- Si$_{2}$CN$_{4}$ (silicon carbodiimide nitride) (#41), Mo at the Si position: r²SCAN with HSE06 band edges (remark: the carriers may be the host's own; a charge may not be stable) lowest stable charge -3 e